crystal & case & method & remark & result \\
\hline
a-In–Ga–Zn–O with cation ratio In:Ga:Zn = 5:1:3 & O atom (bonded to 1 In and 2 Ga at 1.87 to 2.06 Å), defect-free, melt-quenched sample 6 & r²SCAN with semicore states & such values missed their lab check; a learned potential made the glass & ¹⁷O C_Q -4.18 MHz \\
a-In–Ga–Zn–O with cation ratio In:Ga:Zn = 3:2:1 & O atom (bonded to 2 In and 1 Ga; 3.86 Å from the defect) at an O vacancy (charge +2; the missing O was bonded to 1 In and 2 Ga; nearest metals Ga at 1.9 Å, Ga at 2.1 Å, In at 2.1 Å, In at 3.3 Å and Ga at 3.5 Å) & r2SCAN & such values missed their lab check; a learned potential made the glass; includes a lasting rearrangement of the glass; the sign means little, as η is near 1 & ¹⁷O C_Q 5.55 MHz; η_Q 0.98 \\
a-In–Ga–Zn–O with cation ratio In:Ga:Zn = 2:1:3 & O atom (bonded to 3 In and 1 Zn; 3.17 Å from the defect) at an O vacancy holding one H (charge +1; as H on metal; the missing O was bonded to 3 In and 1 Zn; nearest metals In at 2.0 Å, Zn at 2.3 Å, In at 2.4 Å, In at 2.5 Å and Zn at 2.8 Å) & HSE06 on r²SCAN geometries & such values missed their lab check; a learned potential made the glass & ¹⁷O C_Q 2.84 MHz \\
amorphous gallium zinc oxide with an atomic Ga:Zn ratio of 1:2 & O atom (bonded to 2 Ga and 1 Zn; 2.97 Å from the defect) at interstitial H (charge -1; as a hydroxyl; nearest metals Zn at 2.5 Å, Ga at 2.5 Å, Zn at 2.6 Å, Ga at 2.7 Å and Zn at 2.8 Å) & HSE06 on r²SCAN geometries & such values missed their lab check; a learned potential made the glass; it may ionize in a larger cell; metals trap two of the electrons, and in HSE06 such forms are almost never as stable as charge +1 & ¹⁷O C_Q 5.99 MHz \\
amorphous indium gallium oxide with an atomic In:Ga ratio of 1:5 & O atom (bonded to 3 Ga; 3.09 Å from the defect) at interstitial H (charge -1; as a hydroxyl; nearest metals Ga at 2.3 Å, Ga at 2.5 Å, Ga at 2.6 Å, Ga at 2.7 Å and Ga at 2.9 Å) & LAK on r²SCAN geometries & such values missed their lab check; a learned potential made the glass; metals trap two of the electrons, and in HSE06 such forms are almost never as stable as charge +1; includes a lasting rearrangement of the glass & ¹⁷O C_Q 4.40 MHz \\
amorphous In-Ga oxide (In:Ga = 1:2) & O atom (bonded to 3 Ga; 3.17 Å from the defect) at an O vacancy (charge 0; the missing O was bonded to 3 Ga; nearest metals Ga at 1.5 Å, Ga at 1.6 Å, Ga at 2.6 Å, In at 3.1 Å and Ga at 3.4 Å) & r2SCAN & such values missed their lab check; a learned potential made the glass & ¹⁷O C_Q 3.68 MHz; η_Q 0.46 \\
low-density amorphous InGaZnO4 (4.75 g/cm³) & O atom (bonded to 1 In, 1 Ga and 1 Zn; 3.79 Å from the defect) at an O vacancy holding one H (charge -1; as H on metal; the missing O was bonded to 2 In, 1 Ga and 1 Zn; nearest metals In at 1.7 Å, Ga at 2.0 Å, In at 2.4 Å, Zn at 2.7 Å and Zn at 3.4 Å) & LAK on r²SCAN geometries & such values missed their lab check; a learned potential made the glass; it may ionize in a larger cell; metals trap two of the electrons, and in HSE06 such forms are almost never as stable as charge +1 & ¹⁷O C_Q 4.43 MHz \\
amorphous indium zinc oxide with an atomic In:Zn ratio of 5:1 & O atom (bonded to 3 In and 1 Zn; 2.81 Å from the defect) (the higher in coupling of 2 such) at an O vacancy with one H 4.1 Å away (charge +1; as H on metal; the missing O was bonded to 4 In; the metals nearest to the vacant site are In at 2.2 Å, In at 2.3 Å, In at 2.5 Å, In at 2.7 Å and Zn at 2.9 Å) & r2SCAN & such values missed their lab check; a learned potential made the glass; the sign means little, as η is near 1 & ¹⁷O C_Q -1.43 MHz; η_Q 0.93 \\
a-In–Ga–Zn–O with cation ratio In:Ga:Zn = 1:2:1 & O atom (bonded to 1 In and 2 Ga; 2.55 Å from the defect) at an O vacancy with one H 3.3 Å away (charge -1; as H on metal; the missing O was bonded to 2 Ga and 1 Zn; the metals nearest to the vacant site are In at 1.5 Å, Ga at 1.8 Å, Zn at 2.1 Å, In at 3.2 Å and Ga at 3.3 Å) & HSE06 on r²SCAN geometries & such values missed their lab check; a learned potential made the glass; metals trap two of the electrons, and in HSE06 such forms are almost never as stable as charge +1 & ¹⁷O C_Q 5.58 MHz \\
amorphous In-Zn oxide (In:Zn = 1:5) & O atom (bonded to 1 In and 3 Zn; to 1 In and 4 Zn without the defect; 3.25 Å from the defect) at an O vacancy holding one H (charge -1; as H on metal; the missing O was bonded to 1 In and 3 Zn; nearest metals Zn at 1.9 Å, Zn at 2.0 Å, Zn at 2.1 Å, In at 2.6 Å and Zn at 3.1 Å) & HSE06 on r²SCAN geometries & such values missed their lab check; a learned potential made the glass; metals trap two of the electrons, and in HSE06 such forms are almost never as stable as charge +1 & ¹⁷O C_Q -2.25 MHz \\
amorphous Ga-Zn oxide (Ga:Zn = 2:1) & O atom (bonded to 3 Ga and 1 Zn; to 2 Ga and 1 Zn without the defect; 2.44 Å from the defect) at interstitial H (charge -1; as H on metal; nearest metals Ga at 1.6 Å, Ga at 2.0 Å, Ga at 2.5 Å, Ga at 3.1 Å and Zn at 3.4 Å) & r2SCAN & such values missed their lab check; a learned potential made the glass; usually not the lowest form at this charge & ¹⁷O C_Q 2.59 MHz; η_Q 0.89 \\
amorphous indium gallium oxide with an atomic In:Ga ratio of 1:1 & O atom (bonded to 2 In and 2 Ga at 1.86 to 2.44 Å), defect-free, melt-quenched sample 7 & r²SCAN with semicore states & such values missed their lab check; a learned potential made the glass & ¹⁷O C_Q -2.87 MHz \\
amorphous gallium zinc oxide with an atomic Ga:Zn ratio of 1:5 & O atom (bonded to 4 Zn; 3.77 Å from the defect) at an O vacancy (charge +2; the missing O was bonded to 4 Zn; nearest metals Zn at 2.0 Å, Zn at 2.2 Å, Zn at 2.6 Å, Zn at 2.9 Å and Zn at 3.3 Å) & LAK on r²SCAN geometries & such values missed their lab check; a learned potential made the glass; the sign means little, as η is near 1 & ¹⁷O C_Q -1.39 MHz \\
amorphous In-Ga-Zn oxide (In:Ga:Zn = 3:1:2) & O atom (bonded to 1 In and 2 Ga; 3.28 Å from the defect) at an O vacancy holding one H (charge -1; as H on metal; the missing O was bonded to 1 In and 2 Zn; nearest metals Zn at 1.8 Å, Zn at 2.0 Å, In at 2.1 Å, In at 3.3 Å and Ga at 3.4 Å) & HSE06 on r²SCAN geometries & such values missed their lab check; a learned potential made the glass; it may ionize in a larger cell; metals trap two of the electrons, and in HSE06 such forms are almost never as stable as charge +1 & ¹⁷O C_Q 5.41 MHz \\
amorphous In-Zn oxide (In:Zn = 2:1) & O atom (bonded to 1 In and 3 Zn; 3.26 Å from the defect) at interstitial H (charge -1; as a hydroxyl; nearest metals Zn at 2.3 Å, Zn at 2.4 Å, Zn at 2.7 Å, In at 2.7 Å and In at 3.0 Å) & HSE06 on r²SCAN geometries & such values missed their lab check; a learned potential made the glass; it may ionize in a larger cell; metals trap two of the electrons, and in HSE06 such forms are almost never as stable as charge +1 & ¹⁷O C_Q 2.66 MHz \\
amorphous gallium zinc oxide with an atomic Ga:Zn ratio of 1:1 & O atom (bonded to 1 Ga and 3 Zn; 3.18 Å from the defect) at an O vacancy holding one H (charge +1; as H on metal; the missing O was bonded to 3 Ga; nearest metals Ga at 1.9 Å, Ga at 2.4 Å, Ga at 2.8 Å, Zn at 2.9 Å and Zn at 3.4 Å) & r2SCAN & such values missed their lab check; a learned potential made the glass & ¹⁷O C_Q 4.23 MHz; η_Q 0.84 \\